Formula & Space group & Functional & Remark & Result \\
\hline
rhombohedral BiCd$_{2}$SbO$_{6}$ & R3 & r2SCAN & - & phonon cutoff frequency 660 cm-1; phonon band center 291 cm-1; T$_{D}$ derived from the average phonon frequency 558 K; largest gap in the vibrational density of states (VDOS) 21 cm-1; zero-point energy (ZPE) 54.1 meV per atom; specific heat c$_{v}$ at 298 K 0.315 J/(g K) \\
monoclinic Ca$_{3}$Zn$_{2}$P$_{4}$ & C2/m & r2SCAN & may be too low, without LO-TO splitting & phonon cutoff frequency 429 cm-1 \\